Calculated properties

1. gaseous Ca(OH), name: hydroxocalcium: binary-encounter-Bethe (BEB) theory on Hartree-Fock orbitals with an ωB97M-V threshold (remark: not checked against measurements) total ionization cross section at an incident electron energy of 50 eV 6.66 Å², total ionization cross section at an incident electron energy of 70 eV 6.33 Å², total ionization cross section at an incident electron energy of 100 eV 5.72 Å², total ionization cross section at an incident electron energy of 200 eV 4.21 Å², total ionization cross section at an incident electron energy of 500 eV 2.37 Å², total ionization cross section at an incident electron energy of 1000 eV 1.42 Å²
2. gaseous Ni(dmap), name: (1-dimethylamino-2-propoxo)nickel: binary-encounter-Bethe (BEB) theory on Hartree-Fock orbitals with an ωB97M-V threshold (remark: not checked against measurements; Hartree-Fock's electronic state may differ from DFT's) total ionization cross section at an incident electron energy of 50 eV 16.7 Å², total ionization cross section at an incident electron energy of 70 eV 18.1 Å², total ionization cross section at an incident electron energy of 100 eV 18.2 Å², total ionization cross section at an incident electron energy of 200 eV 15.2 Å², total ionization cross section at an incident electron energy of 500 eV 9.44 Å², total ionization cross section at an incident electron energy of 1000 eV 5.88 Å²
3. gaseous CdH, name: cadmium monohydride: binary-encounter-Bethe (BEB) theory on Hartree-Fock orbitals with an ωB97M-V threshold (remark: not checked against measurements) total ionization cross section at an incident electron energy of 50 eV 5.02 Å², total ionization cross section at an incident electron energy of 70 eV 5.12 Å², total ionization cross section at an incident electron energy of 100 eV 4.91 Å², total ionization cross section at an incident electron energy of 200 eV 3.99 Å², total ionization cross section at an incident electron energy of 500 eV 2.47 Å², total ionization cross section at an incident electron energy of 1000 eV 1.55 Å²
4. gaseous Sn(NMe2)3, name: tris(dimethylamido)tin: binary-encounter-Bethe (BEB) theory on Hartree-Fock orbitals with an ωB97M-V threshold (remark: not checked against measurements) total ionization cross section at an incident electron energy of 50 eV 25.6 Å², total ionization cross section at an incident electron energy of 70 eV 27.1 Å², total ionization cross section at an incident electron energy of 100 eV 26.3 Å², total ionization cross section at an incident electron energy of 200 eV 20.8 Å², total ionization cross section at an incident electron energy of 500 eV 12.1 Å², total ionization cross section at an incident electron energy of 1000 eV 7.34 Å²
5. gaseous Ni(N2), name: (dinitrogen)nickel: binary-encounter-Bethe (BEB) theory on Hartree-Fock orbitals with an ωB97M-V threshold (remark: not checked against measurements; its ionization threshold is unsure; Hartree-Fock's electronic state may differ from DFT's) total ionization cross section at an incident electron energy of 50 eV 5.21 Å², total ionization cross section at an incident electron energy of 70 eV 5.78 Å², total ionization cross section at an incident electron energy of 100 eV 5.96 Å², total ionization cross section at an incident electron energy of 200 eV 5.36 Å², total ionization cross section at an incident electron energy of 500 eV 3.61 Å², total ionization cross section at an incident electron energy of 1000 eV 2.34 Å²
6. gaseous Ir(acac)(C2H4), name: (acetylacetonato)(ethylene)iridium: binary-encounter-Bethe (BEB) theory on Hartree-Fock orbitals with an ωB97M-V threshold (remark: not checked against measurements; Hartree-Fock's electronic state may differ from DFT's) total ionization cross section at an incident electron energy of 50 eV 24.5 Å², total ionization cross section at an incident electron energy of 70 eV 26.1 Å², total ionization cross section at an incident electron energy of 100 eV 25.7 Å², total ionization cross section at an incident electron energy of 200 eV 20.8 Å², total ionization cross section at an incident electron energy of 500 eV 12.4 Å², total ionization cross section at an incident electron energy of 1000 eV 7.57 Å²
7. gaseous W(CO)2(N2), name: dicarbonyl(dinitrogen)tungsten: binary-encounter-Bethe (BEB) theory on Hartree-Fock orbitals with an ωB97M-V threshold (remark: not checked against measurements; Hartree-Fock's electronic state may differ from DFT's) total ionization cross section at an incident electron energy of 50 eV 13.9 Å², total ionization cross section at an incident electron energy of 70 eV 14.8 Å², total ionization cross section at an incident electron energy of 100 eV 14.6 Å², total ionization cross section at an incident electron energy of 200 eV 12.0 Å², total ionization cross section at an incident electron energy of 500 eV 7.25 Å², total ionization cross section at an incident electron energy of 1000 eV 4.45 Å²
8. gaseous ZrCpMe, name: (cyclopentadienyl)(methyl)zirconium: binary-encounter-Bethe (BEB) theory on Hartree-Fock orbitals with an ωB97M-V threshold (remark: not checked against measurements; Hartree-Fock's electronic state may differ from DFT's) total ionization cross section at an incident electron energy of 50 eV 19.1 Å², total ionization cross section at an incident electron energy of 70 eV 19.7 Å², total ionization cross section at an incident electron energy of 100 eV 18.8 Å², total ionization cross section at an incident electron energy of 200 eV 14.6 Å², total ionization cross section at an incident electron energy of 500 eV 8.44 Å², total ionization cross section at an incident electron energy of 1000 eV 5.09 Å²
9. gaseous [Al(NMe2)3]2, name: tris(dimethylamido)aluminium dimer: binary-encounter-Bethe (BEB) theory on Hartree-Fock orbitals with an ωB97M-V threshold (remark: not checked against measurements) total ionization cross section at an incident electron energy of 50 eV 47.5 Å², total ionization cross section at an incident electron energy of 70 eV 50.8 Å², total ionization cross section at an incident electron energy of 100 eV 49.6 Å², total ionization cross section at an incident electron energy of 200 eV 39.5 Å², total ionization cross section at an incident electron energy of 500 eV 23.2 Å², total ionization cross section at an incident electron energy of 1000 eV 14.1 Å²
10. gaseous In(tBu)2, name: bis(tert-butyl)indium: binary-encounter-Bethe (BEB) theory on Hartree-Fock orbitals with an ωB97M-V threshold (remark: not checked against measurements) total ionization cross section at an incident electron energy of 50 eV 24.7 Å², total ionization cross section at an incident electron energy of 70 eV 26.1 Å², total ionization cross section at an incident electron energy of 100 eV 25.3 Å², total ionization cross section at an incident electron energy of 200 eV 20.1 Å², total ionization cross section at an incident electron energy of 500 eV 11.8 Å², total ionization cross section at an incident electron energy of 1000 eV 7.20 Å²
11. gaseous SiF2(NEt2), name: (diethylamido)difluorosilicon: binary-encounter-Bethe (BEB) theory on Hartree-Fock orbitals with an ωB97M-V threshold (remark: not checked against measurements) total ionization cross section at an incident electron energy of 50 eV 14.6 Å², total ionization cross section at an incident electron energy of 70 eV 16.1 Å², total ionization cross section at an incident electron energy of 100 eV 16.1 Å², total ionization cross section at an incident electron energy of 200 eV 13.4 Å², total ionization cross section at an incident electron energy of 500 eV 8.11 Å², total ionization cross section at an incident electron energy of 1000 eV 4.99 Å²
12. gaseous InEt(hmds), name: (bis(trimethylsilyl)amido)(ethyl)indium: binary-encounter-Bethe (BEB) theory on Hartree-Fock orbitals with an ωB97M-V threshold (remark: not checked against measurements) total ionization cross section at an incident electron energy of 50 eV 33.0 Å², total ionization cross section at an incident electron energy of 70 eV 34.8 Å², total ionization cross section at an incident electron energy of 100 eV 33.7 Å², total ionization cross section at an incident electron energy of 200 eV 26.6 Å², total ionization cross section at an incident electron energy of 500 eV 15.6 Å², total ionization cross section at an incident electron energy of 1000 eV 9.46 Å²
13. gaseous GaMe(iPr), name: isopropyl(methyl)gallium: binary-encounter-Bethe (BEB) theory on Hartree-Fock orbitals with an ωB97M-V threshold (remark: not checked against measurements) total ionization cross section at an incident electron energy of 50 eV 14.0 Å², total ionization cross section at an incident electron energy of 70 eV 14.7 Å², total ionization cross section at an incident electron energy of 100 eV 14.2 Å², total ionization cross section at an incident electron energy of 200 eV 11.2 Å², total ionization cross section at an incident electron energy of 500 eV 6.70 Å², total ionization cross section at an incident electron energy of 1000 eV 4.13 Å²
14. gaseous In(C5Me5), name: (pentamethylcyclopentadienyl)indium: binary-encounter-Bethe (BEB) theory on Hartree-Fock orbitals with an ωB97M-V threshold (remark: not checked against measurements) total ionization cross section at an incident electron energy of 50 eV 27.5 Å², total ionization cross section at an incident electron energy of 70 eV 28.8 Å², total ionization cross section at an incident electron energy of 100 eV 27.9 Å², total ionization cross section at an incident electron energy of 200 eV 22.0 Å², total ionization cross section at an incident electron energy of 500 eV 13.0 Å², total ionization cross section at an incident electron energy of 1000 eV 7.89 Å²
15. gaseous TaCl(OEt), name: chloro(ethoxo)tantalum: binary-encounter-Bethe (BEB) theory on Hartree-Fock orbitals with an ωB97M-V threshold (remark: not checked against measurements; Hartree-Fock's electronic state may differ from DFT's; a ground state's spin is unsure; spin-contaminated) total ionization cross section at an incident electron energy of 50 eV 14.1 Å², total ionization cross section at an incident electron energy of 70 eV 14.8 Å², total ionization cross section at an incident electron energy of 100 eV 14.4 Å², total ionization cross section at an incident electron energy of 200 eV 11.4 Å², total ionization cross section at an incident electron energy of 500 eV 6.70 Å², total ionization cross section at an incident electron energy of 1000 eV 4.06 Å²
16. gaseous ReMe, name: methylrhenium: binary-encounter-Bethe (BEB) theory on Hartree-Fock orbitals with an ωB97M-V threshold (remark: not checked against measurements; Hartree-Fock's electronic state may differ from DFT's) total ionization cross section at an incident electron energy of 50 eV 8.77 Å², total ionization cross section at an incident electron energy of 70 eV 8.88 Å², total ionization cross section at an incident electron energy of 100 eV 8.42 Å², total ionization cross section at an incident electron energy of 200 eV 6.52 Å², total ionization cross section at an incident electron energy of 500 eV 3.79 Å², total ionization cross section at an incident electron energy of 1000 eV 2.29 Å²
17. gaseous Zr(NEt2)4, name: tetrakis(diethylamido)zirconium: binary-encounter-Bethe (BEB) theory on Hartree-Fock orbitals with an ωB97M-V threshold (remark: not checked against measurements; Hartree-Fock's electronic state may differ from DFT's) total ionization cross section at an incident electron energy of 50 eV 51.9 Å², total ionization cross section at an incident electron energy of 70 eV 55.5 Å², total ionization cross section at an incident electron energy of 100 eV 54.4 Å², total ionization cross section at an incident electron energy of 200 eV 43.3 Å², total ionization cross section at an incident electron energy of 500 eV 25.5 Å², total ionization cross section at an incident electron energy of 1000 eV 15.4 Å²
18. gaseous Ru(CO)4(PH3), name: tetracarbonyl(phosphine)ruthenium: binary-encounter-Bethe (BEB) theory on Hartree-Fock orbitals with an ωB97M-V threshold (remark: not checked against measurements; Hartree-Fock's electronic state may differ from DFT's) total ionization cross section at an incident electron energy of 50 eV 17.3 Å², total ionization cross section at an incident electron energy of 70 eV 19.0 Å², total ionization cross section at an incident electron energy of 100 eV 19.1 Å², total ionization cross section at an incident electron energy of 200 eV 16.0 Å², total ionization cross section at an incident electron energy of 500 eV 9.84 Å², total ionization cross section at an incident electron energy of 1000 eV 6.08 Å²
19. gaseous Si(NH2)(OMe)2, name: amidodimethoxosilicon: binary-encounter-Bethe (BEB) theory on Hartree-Fock orbitals with an ωB97M-V threshold (remark: not checked against measurements) total ionization cross section at an incident electron energy of 50 eV 12.5 Å², total ionization cross section at an incident electron energy of 70 eV 13.6 Å², total ionization cross section at an incident electron energy of 100 eV 13.5 Å², total ionization cross section at an incident electron energy of 200 eV 11.0 Å², total ionization cross section at an incident electron energy of 500 eV 6.63 Å², total ionization cross section at an incident electron energy of 1000 eV 4.05 Å²
20. gaseous Hf(NMe2)3(OEt), name: tris(dimethylamido)(ethoxo)hafnium: binary-encounter-Bethe (BEB) theory on Hartree-Fock orbitals with an ωB97M-V threshold (remark: not checked against measurements; Hartree-Fock's electronic state may differ from DFT's) total ionization cross section at an incident electron energy of 50 eV 31.6 Å², total ionization cross section at an incident electron energy of 70 eV 34.0 Å², total ionization cross section at an incident electron energy of 100 eV 33.4 Å², total ionization cross section at an incident electron energy of 200 eV 26.8 Å², total ionization cross section at an incident electron energy of 500 eV 15.9 Å², total ionization cross section at an incident electron energy of 1000 eV 9.66 Å²
21. gaseous Ir(Me-amd)(cod), name: (1,5-cyclooctadiene)(N,N'-dimethylacetamidinato)iridium: binary-encounter-Bethe (BEB) theory on Hartree-Fock orbitals with an ωB97M-V threshold (remark: not checked against measurements; Hartree-Fock's electronic state may differ from DFT's) total ionization cross section at an incident electron energy of 50 eV 38.2 Å², total ionization cross section at an incident electron energy of 70 eV 40.5 Å², total ionization cross section at an incident electron energy of 100 eV 39.5 Å², total ionization cross section at an incident electron energy of 200 eV 31.4 Å², total ionization cross section at an incident electron energy of 500 eV 18.5 Å², total ionization cross section at an incident electron energy of 1000 eV 11.2 Å²
22. gaseous V(SiH3)3, name: tris(silyl)vanadium: binary-encounter-Bethe (BEB) theory on Hartree-Fock orbitals with an ωB97M-V threshold (remark: not checked against measurements; Hartree-Fock's electronic state may differ from DFT's) total ionization cross section at an incident electron energy of 50 eV 17.3 Å², total ionization cross section at an incident electron energy of 70 eV 17.4 Å², total ionization cross section at an incident electron energy of 100 eV 16.3 Å², total ionization cross section at an incident electron energy of 200 eV 12.3 Å², total ionization cross section at an incident electron energy of 500 eV 6.99 Å², total ionization cross section at an incident electron energy of 1000 eV 4.18 Å²
23. gaseous Hf(OEt), name: ethoxohafnium: binary-encounter-Bethe (BEB) theory on Hartree-Fock orbitals with an ωB97M-V threshold (remark: not checked against measurements; its ionization threshold is unsure; Hartree-Fock's electronic state may differ from DFT's) total ionization cross section at an incident electron energy of 50 eV 12.6 Å², total ionization cross section at an incident electron energy of 70 eV 12.8 Å², total ionization cross section at an incident electron energy of 100 eV 12.2 Å², total ionization cross section at an incident electron energy of 200 eV 9.43 Å², total ionization cross section at an incident electron energy of 500 eV 5.49 Å², total ionization cross section at an incident electron energy of 1000 eV 3.32 Å²
24. gaseous ZrCl(OMe), name: chloro(methoxo)zirconium: binary-encounter-Bethe (BEB) theory on Hartree-Fock orbitals with an ωB97M-V threshold (remark: not checked against measurements; its ionization threshold is unsure; Hartree-Fock's electronic state may differ from DFT's; a ground state's spin is unsure) total ionization cross section at an incident electron energy of 50 eV 11.9 Å², total ionization cross section at an incident electron energy of 70 eV 12.4 Å², total ionization cross section at an incident electron energy of 100 eV 12.0 Å², total ionization cross section at an incident electron energy of 200 eV 9.45 Å², total ionization cross section at an incident electron energy of 500 eV 5.55 Å², total ionization cross section at an incident electron energy of 1000 eV 3.36 Å²
25. gaseous Hf(OEt)2, name: diethoxohafnium: binary-encounter-Bethe (BEB) theory on Hartree-Fock orbitals with an ωB97M-V threshold (remark: not checked against measurements; Hartree-Fock's electronic state may differ from DFT's) total ionization cross section at an incident electron energy of 50 eV 17.5 Å², total ionization cross section at an incident electron energy of 70 eV 18.5 Å², total ionization cross section at an incident electron energy of 100 eV 18.0 Å², total ionization cross section at an incident electron energy of 200 eV 14.4 Å², total ionization cross section at an incident electron energy of 500 eV 8.55 Å², total ionization cross section at an incident electron energy of 1000 eV 5.21 Å²
26. gaseous Nb(NH2)3, name: triamidoniobium: binary-encounter-Bethe (BEB) theory on Hartree-Fock orbitals with an ωB97M-V threshold (remark: not checked against measurements; Hartree-Fock's electronic state may differ from DFT's) total ionization cross section at an incident electron energy of 50 eV 12.6 Å², total ionization cross section at an incident electron energy of 70 eV 13.3 Å², total ionization cross section at an incident electron energy of 100 eV 12.9 Å², total ionization cross section at an incident electron energy of 200 eV 10.3 Å², total ionization cross section at an incident electron energy of 500 eV 6.11 Å², total ionization cross section at an incident electron energy of 1000 eV 3.71 Å²
27. gaseous TaF(NH2), name: amidofluorotantalum: binary-encounter-Bethe (BEB) theory on Hartree-Fock orbitals with an ωB97M-V threshold (remark: not checked against measurements; Hartree-Fock's electronic state may differ from DFT's; a ground state's spin is unsure) total ionization cross section at an incident electron energy of 50 eV 8.10 Å², total ionization cross section at an incident electron energy of 70 eV 8.52 Å², total ionization cross section at an incident electron energy of 100 eV 8.34 Å², total ionization cross section at an incident electron energy of 200 eV 6.78 Å², total ionization cross section at an incident electron energy of 500 eV 4.10 Å², total ionization cross section at an incident electron energy of 1000 eV 2.52 Å²
28. gaseous W(OH)3, name: trihydroxotungsten: binary-encounter-Bethe (BEB) theory on Hartree-Fock orbitals with an ωB97M-V threshold (remark: not checked against measurements; Hartree-Fock's electronic state may differ from DFT's; a ground state's spin is unsure) total ionization cross section at an incident electron energy of 50 eV 9.48 Å², total ionization cross section at an incident electron energy of 70 eV 10.3 Å², total ionization cross section at an incident electron energy of 100 eV 10.4 Å², total ionization cross section at an incident electron energy of 200 eV 8.75 Å², total ionization cross section at an incident electron energy of 500 eV 5.40 Å², total ionization cross section at an incident electron energy of 1000 eV 3.34 Å²
29. gaseous GeMe2(NMe2), name: (dimethylamido)dimethylgermanium: binary-encounter-Bethe (BEB) theory on Hartree-Fock orbitals with an ωB97M-V threshold (remark: not checked against measurements) total ionization cross section at an incident electron energy of 50 eV 16.5 Å², total ionization cross section at an incident electron energy of 70 eV 17.3 Å², total ionization cross section at an incident electron energy of 100 eV 16.7 Å², total ionization cross section at an incident electron energy of 200 eV 13.0 Å², total ionization cross section at an incident electron energy of 500 eV 7.52 Å², total ionization cross section at an incident electron energy of 1000 eV 4.53 Å²
30. gaseous CoCp2, name: bis(cyclopentadienyl)cobalt: binary-encounter-Bethe (BEB) theory on Hartree-Fock orbitals with an ωB97M-V threshold (remark: not checked against measurements; its ionization threshold is unsure; Hartree-Fock's electronic state may differ from DFT's; a ground state's spin is unsure) total ionization cross section at an incident electron energy of 50 eV 22.1 Å², total ionization cross section at an incident electron energy of 70 eV 23.7 Å², total ionization cross section at an incident electron energy of 100 eV 23.4 Å², total ionization cross section at an incident electron energy of 200 eV 19.2 Å², total ionization cross section at an incident electron energy of 500 eV 11.6 Å², total ionization cross section at an incident electron energy of 1000 eV 7.18 Å²
31. gaseous RuI(CO)4, name: tetracarbonyliodoruthenium: binary-encounter-Bethe (BEB) theory on Hartree-Fock orbitals with an ωB97M-V threshold (remark: not checked against measurements; Hartree-Fock's electronic state may differ from DFT's) total ionization cross section at an incident electron energy of 50 eV 17.7 Å², total ionization cross section at an incident electron energy of 70 eV 19.1 Å², total ionization cross section at an incident electron energy of 100 eV 19.0 Å², total ionization cross section at an incident electron energy of 200 eV 15.7 Å², total ionization cross section at an incident electron energy of 500 eV 9.54 Å², total ionization cross section at an incident electron energy of 1000 eV 5.88 Å²
32. gaseous Al(MeCp)Me, name: methyl(methylcyclopentadienyl)aluminium: binary-encounter-Bethe (BEB) theory on Hartree-Fock orbitals with an ωB97M-V threshold (remark: not checked against measurements) total ionization cross section at an incident electron energy of 50 eV 19.3 Å², total ionization cross section at an incident electron energy of 70 eV 19.9 Å², total ionization cross section at an incident electron energy of 100 eV 19.0 Å², total ionization cross section at an incident electron energy of 200 eV 14.7 Å², total ionization cross section at an incident electron energy of 500 eV 8.46 Å², total ionization cross section at an incident electron energy of 1000 eV 5.09 Å²